{"formula": "LuPt4Si2", "sg": "P42/mnm", "xc": "GGA-PBE", "net magnetization [μ_B/atom]": 0.00}
{"formula": "rhombohedral uranyl chloride", "sg": "R3̄", "xc": "r2SCAN+U", "net magnetization [μ_B/atom]": 0.00}
{"formula": "triclinic U₃O₆F", "sg": "P1̄", "xc": "r²SCAN", "net magnetization [μ_B/atom]": 0.50}
{"formula": "Na3P", "sg": "P63cm", "xc": "HSEsol", "net magnetization [μ_B/atom]": 0.00}